Computed values

| compound | space group | system | method | CBM depth below vacuum [eV] |
|---|---|---|---|---|
| Ba₂YInS₅ | Cmc2₁, no. 36 | (010) face, S termination above InS, from the bulk band edges | r2SCAN+rVV10 | 4.20 |
| SrAu₂F₁₂ | P-4m2, no. 115 | (001) face, F termination above AuF₄, from the bulk band edges | HSE06 | 7.52 |